DFT results

| crystal | symmetry | system | functional | remark | result |
|---|---|---|---|---|---|
| vacancy-ordered double perovskite rubidium hexachlorostannate | Fm-3m | +2% axial strain along [001] at fixed cross-section | r2SCAN meta-GGA | - | total energy per atom referenced to zero strain 0.753 meV per atom; tension-positive uniaxial stress 0.403 GPa |
| hexagonal Ca3SeC3 | P-6m2 | -2.25% strain applied along the [0001] axis | SG4 | - | total energy per atom referenced to zero strain 3.796 meV per atom; tension-positive uniaxial stress -2.820 GPa |
| monoclinic Sc3AsS2Se4 | Cm | +0.75% strain applied along the [010] axis | r²SCAN+D3(BJ) | - | total energy per atom referenced to zero strain 0.418 meV per atom; tension-positive uniaxial stress 0.786 GPa |
| MgZn4O5 | I4/mmm | +0.75% biaxial strain in the (100) plane | r2SCAN meta-GGA | - | total energy per atom referenced to zero strain 1.226 meV per atom; average in-plane stress (σxx + σyy)/2 (tensile > 0) 2.539 GPa |
| monoclinic Rb2BiSbO4 | C2 | -1.5% strain applied along the [100] axis | DFT (PBEsol) | - | total energy per atom referenced to zero strain 0.510 meV per atom; tension-positive uniaxial stress -0.520 GPa |
| tetragonal Sn3Ge5 | P-4m2 | -0.75% (110) biaxial strain | PET-MAD-S 1.6 (machine-learned potential) | - | total energy per atom referenced to zero strain 0.795 meV per atom; average in-plane stress (σxx + σyy)/2 (tensile > 0) -0.592 GPa |
| HgTe | F-43m | -0.5% uniaxial strain along [110] | PBEsol+D3(BJ) | - | total energy per atom referenced to zero strain 0.090 meV per atom; tension-positive uniaxial stress -0.177 GPa |
| monoclinic Ga2S2Se | Cc | -1% (001) biaxial strain | Hartree-Fock | - | total energy per atom referenced to zero strain 1.033 meV per atom; average in-plane stress (σxx + σyy)/2 (tensile > 0) -0.654 GPa |
| monoclinic SiC (silicon carbide) | C2/m | -2.4% strain applied along the [100] axis | PET-OMat-S (machine-learned potential) | - | total energy per atom referenced to zero strain 7.328 meV per atom; tension-positive uniaxial stress -8.752 GPa |
| cubic FrCsPb2F6 | Fm-3m | -0.8% (111) biaxial strain | DFT (PBEsol) | - | total energy per atom referenced to zero strain 0.431 meV per atom; average in-plane stress (σxx + σyy)/2 (tensile > 0) -0.384 GPa |
| tetragonal AgBiOSe | P4/nmm | -1.5% (110) biaxial strain | SevenNet-l3i5+D3(BJ) (machine-learned potential) | - | total energy per atom referenced to zero strain 3.502 meV per atom; average in-plane stress (σxx + σyy)/2 (tensile > 0) -2.041 GPa |
| tetragonal Rb3TlCl4 | I4/mmm | -3% (100) biaxial strain | r²SCAN+SOC | - | total energy per atom referenced to zero strain 10.69 meV per atom; average in-plane stress (σxx + σyy)/2 (tensile > 0) -1.773 GPa |
| cubic AgSn2 | Fm-3m | +0.8% (111) biaxial strain | vdW-DF | - | total energy per atom referenced to zero strain -0.147 meV per atom; average in-plane stress (σxx + σyy)/2 (tensile > 0) -0.163 GPa |
| cubic Mg6GeO8 | Fm-3m | -3% (001) biaxial strain | rigid-ion Morse (force field) | - | total energy per atom referenced to zero strain 16.89 meV per atom; average in-plane stress (σxx + σyy)/2 (tensile > 0) -9.505 GPa |
| CaO2 | Cmcm | -3% biaxial strain in the (001) plane | PET-OMat-S (machine-learned potential) | - | total energy per atom referenced to zero strain 12.69 meV per atom; average in-plane stress (σxx + σyy)/2 (tensile > 0) -5.095 GPa |
| orthorhombic Zr2TaNbGe2 | Immm | ε_biax = +3% in the (001) plane, all other strains zero | PET-OMat-S (machine-learned potential) | - | total energy per atom referenced to zero strain 33.10 meV per atom; average in-plane stress (σxx + σyy)/2 (tensile > 0) 8.618 GPa |
| LiHg2AlSe4 | I-4 | +3% biaxial strain in the (110) plane, other dimensions held | PET-MAD-S 1.6+D3(BJ) (machine-learned potential) | - | total energy per atom referenced to zero strain 14.19 meV per atom; average in-plane stress (σxx + σyy)/2 (tensile > 0) 2.763 GPa |
| wurtzite boron phosphide | - | -1.2% strain applied along the [0001] axis | GFN1-xTB (tight binding) | - | total energy per atom referenced to zero strain 2.255 meV per atom; tension-positive uniaxial stress -5.088 GPa |
| tetragonal CdHg2ZnTe4 | P-4m2 | +2% (110) biaxial strain | PET-OMat-S (machine-learned potential) | - | total energy per atom referenced to zero strain 3.349 meV per atom; average in-plane stress (σxx + σyy)/2 (tensile > 0) 0.768 GPa |
| L10 VPt | - | +2% (001) biaxial strain | PET-OMat-S (machine-learned potential) | - | total energy per atom referenced to zero strain 13.23 meV per atom; average in-plane stress (σxx + σyy)/2 (tensile > 0) 7.231 GPa |
| tetragonal SrCdBiF | P4/nmm | +2% strain applied along the [110] axis | r2SCAN meta-GGA | - | total energy per atom referenced to zero strain 1.207 meV per atom; tension-positive uniaxial stress 0.778 GPa |
| LaCuSnS3 | P21/m | +2% biaxial strain in the (001) plane, other dimensions held | r2SCAN meta-GGA | doubtful: it relaxed to a cell whose proportions differ from the given one's by over 8% | total energy per atom referenced to zero strain 5.104 meV per atom; average in-plane stress (σxx + σyy)/2 (tensile > 0) 1.578 GPa |
| rhombohedral MgZn4S3Se2 | R3m | +1.2% strain applied along the [1-100] axis | PBEsol+D3(BJ) | - | total energy per atom referenced to zero strain 1.120 meV per atom; tension-positive uniaxial stress 0.910 GPa |
| Cs2H2FCl3 | Fmm2 | -2.4% uniaxial strain along [100] | PET-OMat-S (machine-learned potential) | - | total energy per atom referenced to zero strain 0.701 meV per atom; tension-positive uniaxial stress -0.337 GPa |